Formula; Symmetry; System; Method; Remark; Result
HfRh; Pm-3m; r2SCAN structure; r²SCAN+SOC + Boltzmann transport with a constant mean free path; "the same calculation in r2SCAN missed its lab check; the lattice has imaginary phonons at 295 K in one or more functionals"; "apparent carrier concentration from the magnitude of the mean Hall coefficient at 295 K 8.31 ×10²² cm⁻³; 295 K Hall mobility per nm of MFP 1.18 cm²/Vs"
clean (100) surface of TiC; -; etch step HF(g) → F (on 1 Ti) + H (on 1 C) (HF breaking its H-F bond), 1.21 nm² cell; rev-vdW-DF2//r²SCAN+rVV10; not checked against measurements; "barrier height measured from the adsorbed state 0.03 eV; E_TS − E_separated reactants -0.43 eV; activation barrier in the reverse direction 0.66 eV"
amorphous In-Ga-Zn-O (In:Ga:Zn = 3:1:2); -; In atom (bonded to 6 O at 2.14 to 2.37 Å), defect-free, quenched sample 5; DFT (r2SCAN); "such values missed their lab check, which had only other elements; a learned potential made the glass; the sign means little, as η is near 1"; "¹¹⁵In NQCC (C_Q) -183 MHz; quadrupolar asymmetry parameter η_Q 0.94"
W(110) (clean surface); -; "reaction [C2H3O2]* + Hf(NEtMe)4 → NEtMe* + [C2H3O2]Hf(NEtMe)3* (Hf(NEtMe)4 = tetrakis(ethylmethylamido)hafnium) at a full inhibitor layer of acetic acid (bound by AcOH → C2H3O2* + ½ H2; 7.4 per nm²), 1.48 nm² cell, gas at 10 Pa"; transition-state theory on r²SCAN+rVV10; "not checked against measurements; a surface atom is drawn up, over an unknown barrier; from a constrained structure, not a true saddle; the final products' energy is unknown; with estimated vibrations"; "log10 of the net turnover frequency in s⁻¹ at 150 °C, neglecting competing reactions -95.7; log10 of the net turnover frequency in s⁻¹ at 250 °C, neglecting competing reactions -78.8; log10 of the net turnover frequency in s⁻¹ at 350 °C, neglecting competing reactions -67.3"
elementary step Me-amd_ads + H₂O_ads → HMe-amd_ads + OH_ads on the (111) facet of Cu; -; HMe-amd: N,N'-dimethylacetamidine, Me-amd: N,N'-dimethylacetamidinate; RPBE//rev-vdW-DF2; not checked against measurements; reaction energy E_rxn, non-interacting separate adsorbates 0.05 eV
gaseous isopropoxodimethylaluminium (AlMe2(OiPr)); -; "C atom (bonded to 3 H and C; one of 2 alike), isolated molecule"; r²SCAN on r²SCAN+rVV10 geometries; -; "ground-state Bader charge of C 0.01 e; Bader charge on core-ionised C, counting the hole's positive charge -1.12 e"
amorphous In-Ga-Zn-O (In:Ga:Zn = 3:1:1); -; "O atom (neighbours Zn at 1.98 Å (which has 4 O), In at 2.11 Å (5 O), In at 2.18 Å (6 O), Zn at 2.29 Å (5 O); 2.94 Å from the defect) at an O vacancy (charge +1; the missing O was bonded to 3 In; nearest metals In at 2.0 Å, In at 2.1 Å, In at 2.3 Å, In at 3.3 Å and Ga at 3.6 Å)"; HSE06 on r²SCAN geometries; "a learned potential made the glass; it may ionize in a larger cell; this form is never the stable one in HSE06"; "s-channel spin population in the atom's projector augmented-wave sphere 0.008 electrons; n_p↑ − n_p↓ within the atomic PAW sphere 0.039 electrons"
perovskite CaTiO3 with 1 La for Ca and 1 Ga for Ti in 8 formula units; -; one quasi-random cell, stress-free, space group P1, pseudocubic axes a ≤ b ≤ c; DFT-PBEsol; not checked against measurements; "unit-cell edge length a 3.809 angstrom; b 3.822 angstrom; c-axis lattice constant 3.824 angstrom; formula-unit volume 55.67 Å³; mean metal–anion–metal bridging angle between octahedra 154.4 degrees; maximum absolute deviation of the lattice angles α, β, γ from 90° 1.0 degrees"
benzotriazole adsorbed on bare RuO2(110); -; coverage 0.85 per nm², intact; rev-vdW-DF2; at best metastable, as a reacted form is lower in r2SCAN+rVV10; shortest bond length between an N atom of the adsorbate and an Ru atom of the surface 2.13 angstrom
three-reactant thermal ALD of rhodium on the Rh(111) facet, with a RhCl₃ dose, then an O₂ dose, then a NH₃ dose; -; doses: 10 Pa for 2 s then 100 Pa for 10 s then 100 Pa for 10 s, with 5 s purges; a mean-field microkinetic model on rev-vdW-DF2 (worse than guessing on published processes); "this model missed its lab check; by-products leave only because the model's crowding weakens their binding; unlimited, CVD-like growth from an endless supply of gas, with solid RhO2 favoured; growth may be false, as a reactant would probably just condense"; "net growth per cycle (GPC) of Rh at 300 °C 1.3 atoms/nm²; net growth per cycle (GPC) of Rh at 400 °C 77 atoms/nm²"
aqueous oxidation of the Si-Si bond of SiH-Si at a corner of a ten-atom cage cut from silicon and capped with H, as on a (111) face (a cluster model of silicon) by H2O2; -; 3 further explicit waters, etchant at 1 mol/L, one-step oxidation; LC-ωPBE-D3(BJ)/SMD//B3LYP-D4; "this method missed its lab check; the change with temperature is unreliable"; common logarithm of the transition-state theory (TST) rate per bond per second in 1 molar etchant at 80 °C -9.4
the gas-phase ion-pair formation e⁻ + HNEtMe → NEtMe⁺ (rearranged) + H⁻ + e⁻; -; parent molecule: ethylmethylamine; B2GP-PLYP-D3(BJ)//ωB97X-D3(BJ); not checked against measurements; thermodynamic energy threshold E_thr at 0 K 8.52 eV
bare (1̄11) surface of monoclinic HfO₂; -; "Si atom (in Cl4Si2; bonded to 2 Cl and Si, and to O of the surface; one of 2 alike) of reacted Si2Cl6 (split into Cl4Si2 (on Hf and O) and 2 × Cl (on Hf)), coverage 0.76 per nm²"; r²SCAN+rVV10; other products may be lower; "min. Si-Cl bond distance 2.02 angstrom; maximum Si–Cl bond length 2.05 angstrom; r(Si-Si) 2.34 angstrom; interatomic distance of the Si-O bond (adsorbate to substrate) 1.61 angstrom; vertical position with respect to the top non-H surface atom prior to adsorption 1.7 angstrom"
B + Cu system (two neutral atoms in free space); -; lowest electronic state found, relative to the separate atoms; scalar-relativistic ωB97M-V; not checked against measurements; "E_int at R = 1.4 Å 0.742 eV; E_int at R = 1.5 Å -0.671 eV; E_int at R = 1.6 Å -1.539 eV"
HCOO on Mo(321); -; 1.11 nm² cell; rev-vdW-DF2; -; "adlayer energy of formation normalized per adsorbate, 10.8 adsorbates per nm², reference gases H₂O, CH₄ and H₂ 0.67 eV; adlayer energy of formation normalized per adsorbate, 11.7 adsorbates per nm², reference gases H₂O, CH₄ and H₂ 0.83 eV"
interstitial O in amorphous InGaZnO₄ (cooling rate of 270 × 10¹² K/s); -; at a site where it rests at charge 0 as a peroxide ion, with O bonded to Ga at 2.05 Å, and O bonded to Zn at 1.98 Å, In at 2.28 Å, In at 2.29 Å, Fermi level at the conduction band minimum, against ½O2; hybrid DFT (HSE06); "a learned potential made the glass; not checked against measurements, and a related check on crystals missed; one site in one model; includes a lasting rearrangement of the glass"; E_f (q = -2) -1.06 eV